Within DFT (PBE), the Co_Ru defect (next to 4 Al and 4 Ti) in Al2Ru2TaTi (Pmm2) (12.5% Co) is found to have a DOS near E_F (about ±0.4 eV) of 0.562 states/eV per atom.
Within EAM (force field), the (110) surface of AgPdAl2 (Fm-3m) (6.6 Å film) is found to have a surface energy σ of 1.05 J/m².
Experimentally, AgYSe2 (orthorhombic, AgErSe2 type, P212121) has a density of 5.79 g/cm³ (X-ray density). AgYSe2 (P3m1) was studied in DFT-LDA, where its length of lattice vector a equals 4.138 Å, its c equals 6.602 Å, its theoretical density equals 6.016 g/cm^3, its mean nearest-neighbor separation equals 2.614 Å and its minimum nearest-neighbour distance equals 2.535 Å.
The (11-20) surface of Ga2NAs (R3m) (3.6 Å film) was studied in DFT (PBE), where its ionization energy equals 5.44 eV.
The (111) surface of Ti3Ag (Pm-3m) (4.7 Å film) was studied in DFT-LDA (remark: doubtful), where its density of states at the Fermi level equals 1.899 states/eV per atom.
The (010) surface of GeZrO4 (P21/m) (5.6 Å film) was studied in DFT (PBE), where its mean nearest-neighbor separation equals 1.841 Å, its film thickness (nucleus to nucleus) equals 4.602 Å and its minimum nearest-neighbour distance equals 1.784 Å.
Within DFT (PBE), a (001) slab of orthorhombic SnAg3 (15.8 Å film) is found to have a DOS near E_F (about ±0.2 eV) of 0.299 states/eV per atom.
A (010) slab of ordered Sn0.5Ge0.5O2 (P21/c) (9.8 Å film) was studied in r2SCAN meta-GGA, where its ionization energy equals 8.04 eV.
Within SevenNet-0 (machine-learned potential), BaCd11 (I41/amd) is found to have an enthalpy of formation of -0.17 eV atom⁻¹.
PtPdSTe (R3m) was studied in MS2, where its DOS near E_F (about ±0.2 eV) equals 0.526 states/eV per atom and its average v_F equals 6.459 10⁵ m/s.
A (101) slab of IrCoSi4 (P4/mmm) (12.8 Å film) was studied in vdW-DF, where its WF equals 5.01 eV.
Within PBE+D3(BJ), a neutral S vacancy in W2SSe3 (P3m1) (24-atom cell, from the pure elements) is found to have a formation energy E_f of 3.79 eV.
TiTaNbO6 (C2/m) was studied in DFT (PBEsol), where its length of lattice vector a equals 8.924 Å, its cell parameter along the b axis equals 6.877 Å and its c equals 7.285 Å.
Within DFT (PBEsol), PdPtTe4 (P21/c) is found to have a length of lattice vector a of 6.615 Å, a cell parameter along the b axis of 6.605 Å, a c of 6.585 Å, a theoretical density of 9.373 g/cm^3, a mean nearest-neighbor separation of 2.713 Å and a lattice angle β of the conventional cell of 90.85 °.
Within SevenNet-l3i5 (machine-learned potential), Na3SbS4 (I-43m) is found to have an enthalpy of formation of -0.77 eV atom⁻¹.
Within DFT-LDA, a (100) slab of Ru2ThGe2 (I4/mmm) (8.5 Å film) is found to have a WF of 4.49 eV.